formula & space group & system & method & remark & formation energy [eV] \\
\hline
La$_6$Ga$_2$NO & Fm$\bar{3}$m, No. 225 & neutral missing Ga atom (v$_{\mathrm{Ga}}$), 30-atom cell, from the pure elements & hybrid DFT (HSE06) & doubtful: it includes the strain energy of another functional's geometry & 3.63 \\
ordered W$_{0.75}$Mo$_{0.25}$S$_{0.25}$Se$_{1.75}$ & Cm, No. 8 & neutral Mo-on-W antisite defect (Mo$_{\mathrm{W}}$) (next to 6 Se), 24-atom cell, from the pure elements & HSE06+D3(BJ) & doubtful: it includes the strain energy of another functional's geometry & -0.38 \\
PdF$_5$ & C2/c, No. 15 & neutral F self-interstitial (F$_{\mathrm{i}}$), 36-atom cell, Pd-rich & PET-OMAD-S (machine-learned potential) & doubtful: it includes the strain energy of another functional's geometry & 1.90 \\
FrBrCl$_3$ & P1, No. 1 & neutral missing Cl atom (v$_{\mathrm{Cl}}$) (site 1 of 6), 30-atom cell, from the pure elements & DFT (r2SCAN) & - & 1.13 \\
AuSn$_3$Te$_4$ & R3m, No. 160 & neutral C interstitial defect (C$_{\mathrm{i}}$), 32-atom cell, from the pure elements & r2SCAN+SOC & doubtful: it includes the strain energy of another functional's geometry & 4.13 \\
AlSCl & P2$_1$/m, No. 11 & neutral S-on-Cl antisite defect (S$_{\mathrm{Cl}}$), 48-atom cell, from the pure elements & optB88-vdW & doubtful: it includes the strain energy of another functional's geometry & 2.64 \\
In4PAsSb2 & I-42m & neutral As vacancy, 32-atom cell, from the pure elements & PET-OMat-S+D3(BJ) (machine-learned potential) & - & 2.01 \\
Sr2CaGa2Ge2 & Immm & neutral Ca vacancy, 35-atom cell, from the pure elements & vdW-DF & doubtful: it includes the strain energy of another functional's geometry & 2.33 \\
AgCu$_2$Al & P4mm, No. 99 & neutral Ag-on-Cu antisite defect (Ag$_{\mathrm{Cu}}$) (8-fold site), 32-atom cell, from the pure elements & DFT-LDA & doubtful: it includes the strain energy of another functional's geometry & 0.19 \\
Pb$_3$Cd$_3$S$_5$Se & P1, No. 1 & neutral S-on-Pb antisite defect (S$_{\mathrm{Pb}}$) (site 2 of 3), 24-atom cell, from the pure elements & DFT (r2SCAN) & - & 2.08 \\
ScHf$_3$Ir$_{12}$ & P4/mmm, No. 123 & neutral He interstitial defect (He$_{\mathrm{i}}$), 32-atom cell, from the pure elements & MACE-MPA-0 (machine-learned potential) & - & 0.58 \\
Mg$_2$MnI$_6$ & - & neutral missing I atom (v$_{\mathrm{I}}$) in a sheet, 36-atom cell, from the pure elements & SevenNet-0 (machine-learned potential) & - & 1.43 \\
Au$_4$InSi & P$\bar{1}$, No. 2 & neutral missing Au atom (v$_{\mathrm{Au}}$) (site 4 of 4), 36-atom cell, from the pure elements & DFT (r2SCAN) & doubtful: it includes the strain energy of another functional's geometry & 0.31 \\
GaAl3P3Sb & P3m1 & neutral Al vacancy (next to 4 P), 32-atom cell, from the pure elements & DFT (r2SCAN) & - & 4.27 \\
Zr$_2$NbPt$_9$ & P4/mmm, No. 123 & neutral Nb-on-Zr antisite defect (Nb$_{\mathrm{Zr}}$), 24-atom cell, from the pure elements & DFT (r2SCAN) & - & 2.25 \\
Sn$_3$GeSi$_{10}$ & Cm, No. 8 & neutral missing Si atom (v$_{\mathrm{Si}}$) (site 6 of 10), 42-atom cell, from the pure elements & hybrid DFT (HSE06) & doubtful: it includes the strain energy of another functional's geometry & 2.60 \\
CaTiO$_3$ & Imma, No. 74 & neutral missing O atom (v$_{\mathrm{O}}$) (3-fold site), 40-atom cell, from the pure elements & SevenNet-0+D3(BJ) (machine-learned potential) & - & 5.38 \\
SrMg$_3$Ag$_2$ & P6/mmm, No. 191 & neutral N interstitial defect (N$_{\mathrm{i}}$), 36-atom cell, from the pure elements & hybrid DFT (HSE06) & doubtful: it includes the strain energy of another functional's geometry & -0.50 \\
Au$_6$AgIn$_2$Sb & Cm, No. 8 & neutral missing In atom (v$_{\mathrm{In}}$) (10-fold site), 30-atom cell, from the pure elements & AM05 & doubtful: it includes the strain energy of another functional's geometry & 1.70 \\
ordered ZnS$_{0.5}$Se$_{0.5}$ & Pm, No. 6 & neutral missing Zn atom (v$_{\mathrm{Zn}}$) (site 2 of 6), 24-atom cell, from the pure elements & SevenNet-l3i5 (machine-learned potential) & - & 3.50 \\
Cd$_3$Zn$_3$SSe$_5$ & P1, No. 1 & neutral S self-interstitial (S$_{\mathrm{i}}$), 24-atom cell, from the pure elements & hybrid DFT (HSE06) & - & 1.69 \\
ordered In$_{0.375}$Ga$_{0.125}$Al$_{0.5}$P & Pm, No. 6 & neutral missing P atom (v$_{\mathrm{P}}$) (site 2 of 8), 32-atom cell, from the pure elements & SOGGA11 & doubtful: it includes the strain energy of another functional's geometry & 3.41 \\
Y4Ga3Al & Pmm2 & neutral Xe interstitial, 32-atom cell, from the pure elements & DFT (PBEsol) & - & 5.12 \\
La2FeIr4Ge3 & P-4m2 & neutral Ir-on-La antisite, 30-atom cell, from the pure elements & PET-OMat-S (machine-learned potential) & not the ground state & 4.97 \\
ordered Si$_{0.5}$Ge$_{0.25}$Sn$_{0.25}$ & I2$_1$2$_1$2$_1$, No. 24 & neutral Ge-on-Si antisite defect (Ge$_{\mathrm{Si}}$) (next to 2 Ge and 2 Si), 32-atom cell, from the pure elements & PET-OMat-S (machine-learned potential) & - & -0.06 \\
InGaAl2N4 & I-4 & neutral Ga vacancy, 32-atom cell, from the pure elements & DFT (r2SCAN) & - & 7.38 \\
Ru4IrNiAl6 & P4mm & neutral Ru vacancy (site 4 of 4), 48-atom simulation cell, with respect to the elemental phases & MACE-MPA-0 (machine-learned potential) & - & 1.34 \\
In3Al3P4As2 & P3m1 & neutral P vacancy (site 3 of 4), 36-atom cell, from the pure elements & hybrid DFT (HSE06) & doubtful: it includes the strain energy of another functional's geometry & 4.07 \\
HgZn$_2$SSe$_2$ & Pm, No. 6 & neutral O interstitial defect (O$_{\mathrm{i}}$), 24-atom cell, from the pure elements & DFT (r2SCAN) & - & 0.01 \\
RuCu$_2$Al$_3$ & P4/mmm, No. 123 & neutral missing Ru atom (v$_{\mathrm{Ru}}$), 24-atom cell, from the pure elements & PET-MAD-S 1.6 (machine-learned potential) & - & 1.94 \\
La$_2$Rh$_4$ZnGa$_3$ & P$\bar{4}$m2, No. 115 & neutral missing Rh atom (v$_{\mathrm{Rh}}$) (site 2 of 3), 30-atom cell, from the pure elements & vdW-DF3-opt1 & doubtful: it includes the strain energy of another functional's geometry & 1.80 \\
Sc$_3$AsTe$_2$ & C2/c, No. 15 & neutral Te-on-Sc antisite defect (Te$_{\mathrm{Sc}}$) (site 2 of 2), 36-atom cell, from the pure elements & TM & doubtful: it includes the strain energy of another functional's geometry & 2.67 \\